{"compound": "RbKZn2Sb2", "space_group": "P-3m1", "method": "PBE0", "theoretical energy gap [eV]": 1.90}
{"compound": "Sr2Ca2As2S", "space_group": "I4/mmm", "method": "PET-OMat-S (machine-learned potential)", "C44 [GPa]": 1.83, "ν (Hill average)": 0.353}
{"compound": "Y2CSe", "space_group": "R-3m", "method": "GGA-PBEsol", "density of states N(E) averaged over approximately EF ± 0.4 eV [states/eV per atom]": 0.135, "frequency of the highest optical mode at Γ in the computed cell [1/cm]": 442.2}
{"compound": "Ta2W2Mo", "space_group": "I4mm", "system": "+2% [100] uniaxial strain", "method": "HSE06 hybrid DFT", "theoretical energy gap [eV]": 0.00}
{"compound": "HgPd2Cu3", "space_group": "P-3m1", "method": "PET-OMat-S (machine-learned potential)", "E_form [eV per atom]": -0.06}
{"compound": "Sr2AuP", "space_group": "R3m", "method": "Hartree-Fock", "theoretical energy gap [eV]": 5.18}
{"compound": "PtPdSn", "space_group": "C2/m", "method": "PET-OMat-S (machine-learned potential)", "bulk elastic modulus [GPa]": 133}
{"compound": "WMo3S8", "space_group": "P-6m2", "system": "shear strain of +2.25% between the [1-100] and [0001] directions", "method": "HISS", "theoretical energy gap [eV]": 1.41}
{"compound": "Li2Al2S3Se", "space_group": "C2", "method": "r2SCAN meta-GGA", "theoretical energy gap [eV]": 3.84}
{"compound": "YOsH6", "space_group": "R-3m", "method": "GGA-PBEsol", "magnetic moment per atom [Bohr magnetons per atom]": 0.08}
{"compound": "Pd2B", "space_group": "Pnnm", "system": "(100) biaxial strain, ε∥ = -3.6%, ε⊥ = 0", "method": "GGA-PBEsol", "lowest optical phonon frequency at Γ (imaginary shown as negative) [1/cm]": 122.7}
{"compound": "CdLa2VO6", "space_group": "R-3", "system": "in the MgLa2VO6 lattice", "method": "MS-PBEl", "maximum spin magnetic moment on a single atom [μ_B]": 0.916}